ωB97M-V/SMD//B3LYP-D4 with no outer waters gives [Co(OH)3(H2O)]⁻(aq) (distorted tetrahedral, quartet) a Wiberg bond order of the Co–hydroxide bond of 0.33 and a Co–O(water) Wiberg bond order of 0.13.
ωB97M-V/SMD//B3LYP-D4 with no outer waters gives aqueous [Co(OH)2(H2O)4] (octahedral, quartet) a Wiberg bond order of the Co–hydroxide bond of 0.31 and a Co–O(water) Wiberg bond order of 0.11.